Calculations on a vacancy of P in zinc-blende InP (F-43m) (net spin 1 μB at charge 0 and 0 μB at charge -1) with HSE06 + one-dimensional multiphonon theory (remark: one charge is never the lowest (negative U); other routes probably dominate; such values missed their lab check badly, and real capture can be far faster) yield a direct multiphonon capture cross-section at 300 K (electron capture at charge 0) of 2.3e-17 cm², a direct multiphonon capture cross-section at 150 K (electron capture at charge 0) of 4.4e-17 cm², a direct multiphonon capture cross-section at 450 K (electron capture at charge 0) of 1.5e-17 cm², a direct multiphonon capture coefficient at 300 K (electron capture at charge 0) of 9.4e-10 cm³/s and an activation energy of the capture cross-section near 300 K (electron capture at charge 0) of -0.02 eV.